1. WO3 [Pm-3m], +0.8% biaxial strain in the (111) plane: DFT-PBEsol energy difference ΔE with respect to the unstrained lattice 1.415 meV atom⁻¹, half-trace of the in-plane stress tensor (compression negative) 2.404 GPa
2. In2Ga2AlAs5 [Imm2], +3.6% biaxial strain in the (001) plane: PET-MAD-S 1.6 (machine-learned potential) energy difference ΔE with respect to the unstrained lattice 17.25 meV atom⁻¹, half-trace of the in-plane stress tensor (compression negative) 3.023 GPa
3. Ba2ZrTiO6 [P4/mmm], -0.75% biaxial strain in the (001) plane: MACE-MPA-0 (machine-learned potential) energy difference ΔE with respect to the unstrained lattice 1.597 meV atom⁻¹, half-trace of the in-plane stress tensor (compression negative) -2.438 GPa
4. SiO$_2$ [No. 46], under biaxial strain of +2.25% in the (100) plane, other dimensions fixed: MACE-MPA-0 (machine-learned potential) (remark: doubtful) energy difference ΔE with respect to the unstrained lattice 3.399 meV atom⁻¹, half-trace of the in-plane stress tensor (compression negative) 1.383 GPa
5. Sc2InAl3Mg3O12 [Cm], +1.5% biaxial strain in the (001) plane, other dimensions held: PET-OMat-S (machine-learned potential) energy difference ΔE with respect to the unstrained lattice 5.574 meV atom⁻¹, half-trace of the in-plane stress tensor (compression negative) 5.125 GPa
6. hexagonal LaCl$_3$, (0001) biaxial strain, ε = +3.6%: MACE-MPA-0 (machine-learned potential) energy difference ΔE with respect to the unstrained lattice 7.832 meV atom⁻¹, half-trace of the in-plane stress tensor (compression negative) 1.115 GPa
7. BaSrTi2O6 [Imm2], +1.2% uniaxial strain along [100]: rigid-ion Morse (force field) (remark: doubtful) energy difference ΔE with respect to the unstrained lattice 1.287 meV atom⁻¹, stress along the uniaxial loading direction (positive for tension) 2.772 GPa
8. In$_2$GaPAs$_2$ [No. 8], (001) biaxial strain, ε = -1%: DFT (LDA) energy difference ΔE with respect to the unstrained lattice 1.814 meV atom⁻¹, half-trace of the in-plane stress tensor (compression negative) -1.172 GPa
9. orthorhombic FeS$_2$, (001) biaxial strain, ε = +1.5%: DFT-PBE energy difference ΔE with respect to the unstrained lattice 5.879 meV atom⁻¹, half-trace of the in-plane stress tensor (compression negative) 4.708 GPa
10. SrAg$_2$Si$_2$ [No. 139], (001) biaxial strain, ε = -2%: PET-OMAD-S (machine-learned potential) energy difference ΔE with respect to the unstrained lattice 5.537 meV atom⁻¹, half-trace of the in-plane stress tensor (compression negative) -2.460 GPa
11. CdI2-type SnSe$_2$, (0001) biaxial strain, ε = +1.2%: PBE+D3(BJ) energy difference ΔE with respect to the unstrained lattice 2.333 meV atom⁻¹, half-trace of the in-plane stress tensor (compression negative) 1.258 GPa
12. Na$_4$H$_3$F [No. 123], +0.75% shear, axes [110] and [001]: DFT-PBEsol energy difference ΔE with respect to the unstrained lattice -0.020 meV atom⁻¹, shearing stress 0.175 GPa
13. LiBiTeO$_6$ [No. 74], (001) biaxial strain, ε = +1.5%: DFT-PBEsol energy difference ΔE with respect to the unstrained lattice 3.719 meV atom⁻¹, half-trace of the in-plane stress tensor (compression negative) 2.494 GPa
14. AuCu$_5$Sn$_4$Bi$_2$ [No. 8], (001) biaxial strain, ε = -0.75%: DFT-r2SCAN (remark: doubtful) energy difference ΔE with respect to the unstrained lattice 1.325 meV atom⁻¹
15. Cd2SeSO8 [Amm2], +0.8% biaxial strain in the (001) plane: CHGNet 0.3.0+D3(BJ) (machine-learned potential) energy difference ΔE with respect to the unstrained lattice 0.641 meV atom⁻¹, half-trace of the in-plane stress tensor (compression negative) 0.909 GPa
16. Rb6AuCuO2 [P-6m2], +3.6% biaxial strain in the (0001) plane: DFT-PBEsol energy difference ΔE with respect to the unstrained lattice 4.464 meV atom⁻¹, half-trace of the in-plane stress tensor (compression negative) 0.592 GPa